Simulation summary

We ran HSE06 on Ta(Si) in β-silicon nitride (energetically preferred configuration in each charge state) (remark: the supercell may bias an open shell's anisotropy; not checked against measurements) and found that its transition level above the valence band top at a hydrostatic volume change of -1.5% (+1/0) is 3.112 eV, its transition level above the valence band top at a hydrostatic volume change of +1.5% (+1/0) is 3.053 eV, its transition level above the valence band top at -2% biaxial strain in the (001) plane (+1/0) is 3.088 eV, its transition level above the valence band top at +2% biaxial strain in the (001) plane (+1/0) is 3.104 eV, its transition level above the valence band top at -1% strain under uniaxial stress along [100] in the most favourable orientation (+1/0) is 3.054 eV and its transition level above the valence band top at +1% strain under uniaxial stress along [100] in the most favourable orientation (+1/0) is 3.065 eV. We ran CCSD(T)//PBE0-D3(BJ) on the gas-phase reaction SeMeCl → SeCl + Me and found that its bond dissociation enthalpy at 298 K is 257.6 kJ/mol. We ran r2SCAN on substitutional N at the O site in a-InGaZnO with In:Ga:Zn = 2:1:2 (O site with d(O–Ga) = 1.90 Å and d(O–Zn) = 2.05, 2.05, 2.05 Å in the defect-free cell) (remark: a learned potential made the glass; not checked against measurements, and a related check on crystals missed; a single hole may be bound too weakly; one site in one model) and found that its transition level below conduction band (+1/0) is -0.33 eV, its transition level below conduction band (0/-1) is 0.22 eV, its transition level above valence band (+1/0) is 1.49 eV and its transition level above valence band (0/-1) is 0.94 eV. We ran r2SCAN+rVV10//rev-vdW-DF2 on the reaction SiH3Cl* → SiH3* + Cl* on Si-terminated C54-TiSi2(111) precovered with 10.3 Cl per nm² (lateral cell area: 1.36 nm²) (remark: the same calculation in rev-vdW-DF2 missed its lab check on clean surfaces' barriers; the surface itself rearranges; the layer rearranges into a lower form than its reference; the layer has a lower arrangement that the search missed; the barrier may be too high, as the path starts above the reactants' lowest state; counts from the reactant's rearranged layer; the top may be too high, as its layer is in a higher form than the reactant's; may include a further rebuilding of the surface) and found that its activation barrier from the adsorbed reactant is 2.45 eV and its reverse activation barrier from the separately adsorbed products is 1.77 eV. When a missing O atom at the (010) 180° domain wall of ferroelectric orthorhombic HfO2 (space group Pca2₁) (locally Pbca, tetragonal mode reversed, no shift of the polar layers, q = 0, 3-coordinate O site, defect at (0.25, 0.75, 0.25) in the nonpolar parent cell, 53 Å² of wall per defect) is calculated with HSE06 on r2SCAN+rVV10 geometries (remark: not checked against measurements), the binding energy to the wall (positive if they attract) is 0.011 eV and the size of its energy difference between the two domains is 0.000 eV. When the reaction Cu(P(CH3)3)(Cp)* + H* → Cu(P(CH3)3)* + CpH* on Al-terminated θ-CuAl2(001) is calculated with harmonic transition-state theory on rev-vdW-DF2 (remark: this method missed its lab check on barriers; only an estimate, as no saddle converged), the log10 of the forward rate constant in s⁻¹ (200 °C, per site at unit coverages) is 9.2, the log10 of the forward rate constant in s⁻¹ (300 °C, per site at unit coverages) is 9.6, the log10 of the forward rate constant in s⁻¹ (400 °C, per site at unit coverages) is 9.9 and the log10 of the backward rate constant in s⁻¹ (300 °C, per site at unit coverages) is 0.6. We ran r2SCAN on an In atom (bonded to 5 O; to 6 O without the defect; 3.72 Å from the defect) at an O vacancy (charge +2; the missing O was bonded to 4 In; nearest metals In at 2.0 Å, In at 2.2 Å, In at 2.5 Å, Ga at 3.2 Å and In at 3.5 Å) in amorphous indium-gallium oxide (1:2 In:Ga) (remark: such values missed their lab check, which had only other elements; a learned potential made the glass; includes a lasting rearrangement of the glass) and found that its quadrupole coupling C_Q of ¹¹⁵In is -411 MHz and its field-gradient asymmetry η is 0.42. We ran r2SCAN + Landauer transport on Mn at the Σ7 (321)[-111] symmetric tilt grain boundary in fcc Ir (substituting for Ir, 3.62 solute atoms per nm²) (remark: this method missed its lab check on pure metals' clean boundaries; what a magnetic solute adds depends strongly on the functional; may not be converged) and found that its specific resistance of one spin channel alone (spin up) is 1.75 fΩ m² and its specific resistance of one spin channel alone (spin down) is 1.91 fΩ m². When monoclinic (P21/c) Hf0.5Zr0.5O2 with Ba on 3.12% of the cation sites and compensating vacancies on 1.56% of the O sites (clamped to the polar phase's (111) plane at +2% biaxial strain, in its own lowest orientation, one quasi-random Zr16Hf15BaO63 cell) is calculated with r2SCAN+rVV10, the effective coordination number of Ba is 6.3, the mean bond length of Ba is 2.581 Å, the effective coordination number of Hf is 6.6, the mean bond length of Hf is 2.123 Å, the effective coordination number of Zr is 6.6 and the mean bond length of Zr is 2.137 Å. We ran PBEsol ΔSCF on r2SCAN+rVV10 geometries on a Mo atom (in C5MoO5; bonded to 5 C, and to 2 Si and Co of the surface) of reacted Mo(CO)6 (split into C5MoO5 (on Co and Si) and CO (on Co)) on clean CoSi2(111) surface with Si–Co–Si trilayer termination (coverage 0.91 × 10¹⁴ cm⁻²) (remark: its lab check passed, but had no case like this; its calibration, in a metal, may not carry over; other products may be lower; less sure for a transition metal in a compound) and found that its core-level Mo 3d5/2 binding energy (from the Fermi level, calibrated to one measured line) is 228.05 eV. We ran rev-vdW-DF2 on the dissociation of adsorbed CH3C(O)O into adsorbed CH2C(O)O and H on Mo(111) and found that its C-H distance in the transition state (breaking bond) is 1.45 Å, its magnitude of the transition state's imaginary frequency (rigid slab) is 1087 cm-1, its net Bader charge on the adsorbate in the transition state is -1.07 e and its zero-point correction to the forward barrier is -0.17 eV. When the gas-phase reaction MoOCl4 + Si(OCH3)(OSiH3)3 → MoO(OSi(OSiH3)3)Cl3 + CH3Cl (second reactant: a molecular model of a methoxy group; surface modeled: silica) is calculated with ωB97X-D3(BJ) (remark: the new group bends back onto the metal, which a surface may not allow), the Mo-O distance (new bond in the first product) is 1.85 Å, the Mo-O Mayer bond order (new bond in the first product) is 1.04 and the Hirshfeld charge on the Mo in the first product is 0.88 e. We ran r2SCAN+rVV10 on w-GaN:Sc with Sc at 25% of cation sites (ε = -3% (biaxial), (0001) film, Ga36Sc12N48 SQS supercell, collective wurtzite-to-wurtzite inversion via the layered-hexagonal geometry) (remark: this method missed its lab check; real films switch at far lower fields) and found that its intrinsic coercive field from the path's steepest slope (forward) is 45.5 MV/cm and its intrinsic coercive field from the path's steepest slope (backward) is 47.2 MV/cm. We ran PBEsol on the band of the wag of SiH2 bonded to C and Ge (mixed with the rock of CH3 bonded to Si; one mode per cell) at the reacting site after the step SiH3CH3(g) → SiH2CH3* + H* (at the two atoms of one dimer (bare Si and bare Ge)) on clean Si(001)-(2×1) surface (A_cell = 2.4 nm²) (remark: not checked against measurements; the product may have lower forms; rough, from few k-points) and found that its infrared intensity (per cell, summed over both in-plane directions) is 28 km/mol. We ran r2SCAN+rVV10 on single Ta atom on free-standing monolayer 1H-WSe2 with one Se of the top layer substituted by O (adatom site after deposition from below) (remark: this method missed its lab check) and found that its height above the sheet's mid-plane is -3.61 Å. We ran rev-vdW-DF2 on r2SCAN+rVV10 geometries on one He atom in glassy Si2N2O (guest in the most stable position of one cell, its centre 2.76 Å from the nearest atom of the empty glass, nearest guest–host pair He–N at 2.78 Å) (remark: not checked against measurements; a learned potential made the glass) and found that its solution energy (from the free gas, negative if bound) is 0.01 eV. When tetragonal (P42/nmc) ZrO2 with Ti on 12.5% of the cation sites (clamped to the polar phase's (111) plane at 0% biaxial strain, in its own lowest orientation, one quasi-random Zr28Ti4O64 cell) is calculated with HSE06 on r2SCAN+rVV10 geometries (remark: not checked against measurements; the tetragonal cell is distorted, and is tetragonal only on average), the calculated band gap (counting any defect levels) is 4.86 eV. We ran LAK ΔSCF on r2SCAN geometries on an In atom (with a share of the trapped electrons; neighbours O at 2.11, 2.21, 2.24 and 2.25 Å; nearest metal Zn at 2.58 Å; 1.52 Å from the defect) at an O vacancy (charge 0; the missing O was bonded to 1 In, 1 Ga and 1 Zn; nearest metals In at 1.5 Å, Zn at 1.7 Å, Ga at 2.7 Å, Zn at 2.9 Å and Zn at 3.5 Å) in amorphous InGaZnO4 of low density (4.75 g/cm³) (remark: not checked against measurements; a learned potential made the glass; includes a lasting rearrangement of the glass) and found that its core-level In 3d binding-energy shift (relative to its element's mean in the defect-free film) is -1.03 eV. When an In atom (bonded to 5 O; 2.87 Å from the defect) at interstitial H (charge +1; as a hydroxyl; nearest metals Zn at 2.5 Å, In at 2.6 Å, In at 2.7 Å, In at 2.9 Å and In at 3.2 Å) in non-crystalline In–Ga–Zn oxide with [In]:[Ga]:[Zn] = 2:1:1 is calculated with HSE06 on r2SCAN geometries (remark: such values missed their lab check, which had only other elements; a learned potential made the glass), the quadrupole coupling C_Q of ¹¹⁵In is -189 MHz. We ran LDA on a (110)-oriented SrTiO3/BaTiO3 perovskite superlattice (2:2 cation layers per repeat, no external stress) (remark: not checked against measurements) and found that its energy relative to 0.5 perovskite SrTiO3 + 0.5 perovskite BaTiO3 is 19.5 meV per formula unit. When a lone zirconium adatom on Zr(0001) is calculated with RPBE (remark: the same calculation in r2SCAN+rVV10 missed its lab check on metal adatoms; the program warned about an electronic state; the slab's magnetism may be an artefact), the adsorption energy from the free atom (negative if bound) is -4.522 eV. We ran TASK on an O vacancy near the interface of SiO2 on 4H-SiC(11-20) (2.0 Å into the amorphous SiO2 from interface 1, at a site bonded to 2 Si) (remark: one site in one model; one charge is only metastable; the same calculation in HSE06 missed its lab check) and found that its transition level above valence band of 4H-SiC (+2/0) is -0.10 eV and its transition level above valence band of 4H-SiC (+1/0) is -0.34 eV. When the reaction SiH3CH3* → CH3* + SiH3* on Si-terminated ZrSi2(021) (axes c < a < b) is calculated with RPBE//rev-vdW-DF2 (remark: the reactant is unbound in this method, so this means little), the activation barrier from the adsorbed reactant is 1.09 eV. We ran HSE06-D3(BJ)//r2SCAN+rVV10 on the reaction Ru(EtCp)2 → C14H17Ru* + H* (by C-H scission; Ru(EtCp)2 = bis(ethylcyclopentadienyl)ruthenium) at a full inhibitor layer of acetic acid (bound by AcOH + OH* → C2H3O2* + H2O; 5.6 per nm²) on Cu2O(100) surface bearing 5.6 bridging OH groups per nm², representing the native oxide of copper (slab cell with a surface area of 1.43 nm²) (remark: not checked against measurements; a higher saddle may lie on the way; other bonds change too) and found that its transition-state energy (relative to the separated reactants) is 3.14 eV, its activation barrier (from the adsorbed state) is 3.80 eV and its shift of the transition-state energy by the inhibitor (inhibited less uninhibited surface, each at its best site) is 2.70 eV. When 4-atom Ir cluster on the Cu(111) surface (most stable three-dimensional or standing geometry) is calculated with r2SCAN+rVV10, the shortest Ir-Ir distance within the cluster is 2.40 Å, the shortest distance to a surface Cu atom is 2.41 Å, the net Bader charge on the cluster is -0.60 e, the net Hirshfeld spin moment on the cluster is 2.7 μB and the adhesion energy against the free cluster frozen in this shape (positive if bound) is 8.84 eV. When a free pair of neutral iron and silver atoms (lowest electronic state identified) is calculated with scalar-relativistic r2SCAN, the highest occupied orbital energy (0.3 Å apart) is -4.91 eV, the highest occupied orbital energy (0.35 Å apart) is -5.76 eV, the highest occupied orbital energy (0.4 Å apart) is -6.02 eV, the highest occupied orbital energy (0.45 Å apart) is -5.60 eV, the highest occupied orbital energy (0.5 Å apart) is -5.23 eV and the highest occupied orbital energy (0.6 Å apart) is -4.52 eV. We ran PBEsol + Kubo-Greenwood on hydrogen atoms inserted at random interstitial positions in tantalum [Im-3m] (concentration of 12.0 per 100 host sites, no thermal vibrations, isotropic average) (remark: not checked against measurements) and found that its residual resistivity is 7.7 μΩ cm and its residual resistivity per defect concentration is 0.64 μΩ cm per % of sites. We ran HSE06 (partly with r2SCAN force constants) + T-matrix and Boltzmann transport on Rh(Ge) in alpha-germanium (-1 charge state, 1 × 10²⁰ defects per cm³, excluding phonon scattering by free carriers) (remark: the same calculation in r2SCAN missed its lab check on dopants that give free carriers; rough, as its electronic state depends on the k-points; rough, as an atom is too loosely held to be harmonic; the force constants are rough) and found that its mean phonon-defect scattering rate (0.5 THz) is 9.4 ns⁻¹, its mean phonon-defect scattering rate (1 THz) is 180 ns⁻¹, its mean phonon-defect scattering rate (1.5 THz) is 27 ns⁻¹, its mean phonon-defect scattering rate (2 THz) is 58 ns⁻¹, its mean phonon-defect scattering rate (3 THz) is 71 ns⁻¹ and its mean phonon-defect scattering rate (4 THz) is 22 ns⁻¹. When one H2 molecule in glassy MgSiO3 (static geometry at the minimum-energy site of one simulation cell, centre 2.45 Å from the closest atom of the guest-free glass, closest contact H···Mg = 2.43 Å) is calculated with r2SCAN+rVV10 (remark: a learned potential made the glass), the Bader charge of the molecule is -0.01 e, the bond length in the molecule is 0.751 Å, the largest displacement of an atom of the glass is 0.07 Å and the strain energy of the glass is 0.02 eV. When the aqueous cleavage of the Si-O bond of SiF3-OSi(OH)3 (a cluster model of SiO2) by HCl (3 further explicit waters, etchant at 1 mol/L, its parts already together, associative path) is calculated with LC-ωPBE-D3(BJ)/SMD//B3LYP-D4 (remark: this method missed its lab check), the Gibbs energy barrier at 25 °C (largest rise from the reactants or any minimum reached first) is 74.0 kJ/mol and the log10 of the Eyring rate per bond in s⁻¹ (25 °C, 1 mol/L of preassociated etchant) is -0.2. We ran r2SCAN + a Boltzmann size-effect model on ZrNi2Si2 [I4/mmm] ((110) top surface, current in that plane and perpendicular to [1-10], single crystal with fully diffuse surfaces) (remark: not checked against measurements; its bulk resistivity comes from a calculation that missed its lab check) and found that its thin-film resistivity at 295 K (5 nm thick) is 15.9 μΩ cm, its thin-film resistivity at 295 K (10 nm thick) is 12.2 μΩ cm and its thin-film resistivity at 295 K (20 nm thick) is 10.3 μΩ cm. When Mg_Ga + H near the interface of amorphous HfO2 on amorphous InGa3Zn2O8 (2.9 angstroms inside the InGa3Zn2O8 (amorphous) from interface 1) is calculated with HSE06 (remark: one site in one model; not checked against measurements), the passivation reaction energy (negative if exothermic) exchanging atoms with H2 molecules (Fermi level at mid-gap of amorphous InGa3Zn2O8) is -2.54 eV.